{"compound": "Sr2NiCu", "space_group": "R3m, #160", "method": "PBEsol+DMFT", "computed band gap [eV]": 0.00}
{"compound": "β-HgS", "space_group": "F-43m, #216", "method": "rev-vdW-DF2", "energy of formation [eV per atom]": -0.18, "experimental value": "formation enthalpy = -53.6 kJ/mol (black, cubic)"}
{"compound": "Ta4TiC2N3", "space_group": "P3m1", "method": "PBEsol+SOC", "net moment [μB per atom]": 0.06}
{"compound": "Ca2MgF6", "space_group": "I4/mmm, #139", "method": "HSE06+BSE", "binding energy of the lowest direct exciton [eV]": 1.321, "energy of the lowest bright exciton [eV]": 7.515, "refractive index at 589 nm with excitons": 1.528}
{"compound": "ZrTi2SSe5", "space_group": "P3m1, #156", "method": "rVV10", "bulk modulus [GPa]": 38}
{"compound": "SrCaS2", "space_group": "R-3m, #166", "method": "DFT-r2SCAN", "mean electron mass [electron masses]": 0.42}
{"compound": "Pb3S2Se", "space_group": "Cmcm, #63", "method": "GW (G₀W₀@HSE06)", "computed smallest direct gap [eV]": 1.875}
{"compound": "InAl3Sb4", "space_group": "Cm, #8", "method": "r2SCAN+D4+SOC", "computed band gap [eV]": 1.06}
{"compound": "B3As2Sb", "space_group": "Imm2, #44", "system": "+2.4% biaxial strain in the (010) plane, other dimensions held", "method": "DFT-PBEsol", "remark": "without LO-TO splitting", "top optical phonon [cm⁻¹]": 652}
{"compound": "MgHgTe2", "space_group": "I-42d", "method": "EV93", "mean electron mass [electron masses]": 0.13}
{"compound": "Al2Ga4PAs5", "space_group": "Pmm2, #25", "method": "GFN1-xTB (tight binding)", "bulk modulus [GPa]": 58}
{"compound": "ScNb2Zn", "space_group": "P4/mmm, #123", "method": "BEEF-vdW", "volume [Å³ per atom]": 18.2}